compound & system & method & remark & result \\
\hline
atomic zirconium overlayer on ZrSi$_{2}$(021) (Si termination, c < a < b) & 0.92 nm² cell & rev-vdW-DF2 & not checked against measurements; the surface itself rearranges; at best metastable in rev-vdW-DF2; may be far too high, as forms that rebuild the surface were set aside & integral formation energy per adsorbate at 13.1 nm⁻², Zr(s) reference -0.02 eV \\
an adlayer of CHC on Si-terminated IrSi(011) (axes b < a < c) & 1.57 nm² cell & optB88-vdW//rev-vdW-DF2 & not checked against measurements; the surface itself rearranges & E$_{form}$ per adsorbate (mean, 5.1 nm⁻², reference states CH$_{4}$(g), H$_{2}$(g)) 3.51 eV; E$_{form}$ per adsorbate (mean, 7.6 nm⁻², reference states CH$_{4}$(g), H$_{2}$(g)) 3.59 eV; E$_{form}$ per adsorbate (mean, 12.1 nm⁻², reference states CH$_{4}$(g), H$_{2}$(g)) 3.92 eV \\
Rh(211) with an adlayer of Cl atoms & 1.07 nm² cell & RPBE//rev-vdW-DF2 & the surface itself rearranges & average formation energy per adsorbate at a coverage of 11.2 nm⁻², relative to gas-phase Cl$_{2}$ -1.01 eV; average formation energy per adsorbate at a coverage of 12.2 nm⁻², relative to gas-phase Cl$_{2}$ -0.92 eV; average formation energy per adsorbate at a coverage of 13.1 nm⁻², relative to gas-phase Cl$_{2}$ -0.81 eV; average formation energy per adsorbate at a coverage of 15.0 nm⁻², relative to gas-phase Cl$_{2}$ -0.55 eV \\
an adlayer of atomic H on Mo(111) & 1.2 nm² cell & r²SCAN+rVV10//rev-vdW-DF2 & - & average formation energy per adsorbate at a coverage of 0.8 nm⁻², relative to gas-phase H$_{2}$ -0.68 eV; average formation energy per adsorbate at a coverage of 2.5 nm⁻², relative to gas-phase H$_{2}$ -0.71 eV; average formation energy per adsorbate at a coverage of 5.8 nm⁻², relative to gas-phase H$_{2}$ -0.73 eV; average formation energy per adsorbate at a coverage of 8.3 nm⁻², relative to gas-phase H$_{2}$ -0.68 eV; average formation energy per adsorbate at a coverage of 11.6 nm⁻², relative to gas-phase H$_{2}$ -0.65 eV; average formation energy per adsorbate at a coverage of 14.1 nm⁻², relative to gas-phase H$_{2}$ -0.61 eV \\
adsorbed layer of H atoms on Si-terminated C54-TiSi$_{2}$(111) & 1.36 nm² cell & optB88-vdW//rev-vdW-DF2 & not checked against measurements & average formation energy per adsorbate at a coverage of 0.7 nm⁻², relative to gas-phase H$_{2}$ -0.25 eV; average formation energy per adsorbate at a coverage of 4.4 nm⁻², relative to gas-phase H$_{2}$ -0.22 eV \\
an adlayer of atomic N on Mo/Si-terminated tetragonal MoSi2(110) & 1.25 nm² cell & r²SCAN+rVV10//rev-vdW-DF2 & not checked against measurements; the surface itself rearranges; may be far too high, as forms that rebuild the surface were set aside & average formation energy per adsorbate at a coverage of 12.0 nm⁻², relative to gas-phase N$_{2}$ -0.58 eV; average formation energy per adsorbate at a coverage of 13.6 nm⁻², relative to gas-phase N$_{2}$ -0.46 eV; average formation energy per adsorbate at a coverage of 16.8 nm⁻², relative to gas-phase N$_{2}$ -0.19 eV \\
HfSi(210) slab (bulk axes b < c < a) with a layer of I adatoms on its Si-terminated surface & 1.07 nm² cell & optB88-vdW//rev-vdW-DF2 & not checked against measurements & average formation energy per adsorbate at a coverage of 0.9 nm⁻², relative to gas-phase I2 -1.88 eV; average formation energy per adsorbate at a coverage of 1.9 nm⁻², relative to gas-phase I2 -1.88 eV; average formation energy per adsorbate at a coverage of 2.8 nm⁻², relative to gas-phase I2 -1.83 eV; average formation energy per adsorbate at a coverage of 3.7 nm⁻², relative to gas-phase I2 -1.84 eV; average formation energy per adsorbate at a coverage of 4.7 nm⁻², relative to gas-phase I2 -1.78 eV; average formation energy per adsorbate at a coverage of 5.6 nm⁻², relative to gas-phase I2 -1.74 eV \\
HCOO adlayer on the Ir(111) surface & 1.03 nm² cell & RPBE//rev-vdW-DF2 & - & integral formation energy per adsorbate at 1.0 nm⁻² coverage, vs. H$_{2}$O(g), CH$_{4}$(g) and H$_{2}$(g) 2.03 eV; integral formation energy per adsorbate at 2.9 nm⁻² coverage, vs. H$_{2}$O(g), CH$_{4}$(g) and H$_{2}$(g) 2.07 eV; integral formation energy per adsorbate at 4.8 nm⁻² coverage, vs. H$_{2}$O(g), CH$_{4}$(g) and H$_{2}$(g) 2.11 eV; integral formation energy per adsorbate at 5.8 nm⁻² coverage, vs. H$_{2}$O(g), CH$_{4}$(g) and H$_{2}$(g) 2.13 eV; integral formation energy per adsorbate at 6.8 nm⁻² coverage, vs. H$_{2}$O(g), CH$_{4}$(g) and H$_{2}$(g) 2.16 eV; integral formation energy per adsorbate at 7.8 nm⁻² coverage, vs. H$_{2}$O(g), CH$_{4}$(g) and H$_{2}$(g) 2.24 eV \\
Br-covered tetragonal WSi$_{2}$(112) surface with Si termination (atomic Br adlayer) & 1.24 nm² cell & rev-vdW-DF2 & not checked against measurements; the surface itself rearranges; may be far too high, as forms that rebuild the surface were set aside & average formation energy per adsorbate at a coverage of 10.5 nm⁻², relative to gas-phase Br$_{2}$ -1.20 eV \\
SiH$_{3}$ adlayer on the Si-terminated Mo$_{5}$Si$_{3}$ (110) facet & 1.01 nm² cell & rev-vdW-DF2 & not checked against measurements & E$_{form}$ per adsorbate (mean, 8.0 nm⁻², reference states SiH$_{4}$(g), H$_{2}$(g)) -0.51 eV; E$_{form}$ per adsorbate (mean, 9.0 nm⁻², reference states SiH$_{4}$(g), H$_{2}$(g)) -0.34 eV \\
adlayer of HfCp on Hf/N-terminated HfN(100) & 1.03 nm² cell & optB88-vdW//rev-vdW-DF2 & not checked against measurements & average formation energy per adsorbed species at 1.0 per square nanometre, referred to solid hafnium and the gases CH$_{4}$ and H$_{2}$ 5.06 eV; average formation energy per adsorbed species at 3.9 per square nanometre, referred to solid hafnium and the gases CH$_{4}$ and H$_{2}$ 3.89 eV \\
CH-covered Al/Sc-terminated Al$_{3}$Sc(111) & 1.16 nm² cell & r²SCAN+rVV10//rev-vdW-DF2 & not checked against measurements; the surface itself rearranges; may be too high, as it was run without spin; may be far too high, as forms that rebuild the surface were set aside & E$_{form}$ per adsorbate (mean, 8.6 nm⁻², reference states CH$_{4}$(g), H$_{2}$(g)) 1.26 eV \\
CH overlayer on δ-Ni$_{2}$Si(100) with Ni termination (Miller indices for b < a < c) & 1.05 nm² cell & r²SCAN+rVV10//rev-vdW-DF2 & not checked against measurements & E$_{form}$ per adsorbate (mean, 1.0 nm⁻², reference states CH$_{4}$(g), H$_{2}$(g)) 1.61 eV; E$_{form}$ per adsorbate (mean, 3.8 nm⁻², reference states CH$_{4}$(g), H$_{2}$(g)) 1.77 eV; E$_{form}$ per adsorbate (mean, 5.7 nm⁻², reference states CH$_{4}$(g), H$_{2}$(g)) 1.89 eV; E$_{form}$ per adsorbate (mean, 7.6 nm⁻², reference states CH$_{4}$(g), H$_{2}$(g)) 1.98 eV \\
an adlayer of atomic N on Al/Ir-terminated IrAl(110) & 1.02 nm² cell & rev-vdW-DF2 & not checked against measurements; the surface itself rearranges; at best metastable in rev-vdW-DF2 & average formation energy per adsorbate at a coverage of 13.7 nm⁻², relative to gas-phase N$_{2}$ 0.60 eV \\
N adatoms on the Si-terminated (011) surface of MnP-type RhSi (axes b < a < c) & 1.58 nm² cell & optB88-vdW//rev-vdW-DF2 & not checked against measurements; the surface itself rearranges; at best metastable in rev-vdW-DF2; may be far too high, as forms that rebuild the surface were set aside & average formation energy per adsorbate at a coverage of 12.6 nm⁻², relative to gas-phase N$_{2}$ 0.57 eV \\
CN adlayer on the Si-terminated TaSi$_{2}$ (10-12) facet & 1.53 nm² cell & optB88-vdW//rev-vdW-DF2 & not checked against measurements; the surface itself rearranges; may be far too high, as forms that rebuild the surface were set aside & integral formation energy per adsorbate at 11.8 nm⁻² coverage, vs. CH$_{4}$(g), NH$_{3}$(g) and H$_{2}$(g) 2.36 eV \\